According to DFT (r2SCAN), CaTi63 (Fmm2) has an incompressibility of 113 GPa.
According to DFT (r2SCAN), AlLiO4Zr (110) (Imma) (remark: may be polar) has a surface energy of 1.2 J m⁻².
According to r2SCAN, averaged at 300 K, over all directions, hexagonal delafossite copper scandium oxide has a mean hole effective mass mh* of 3.23 m0.
At the DFT (r2SCAN) level, Mg2OsSc3 (P-3m1) shows a theoretical energy band gap of 0.0 eV.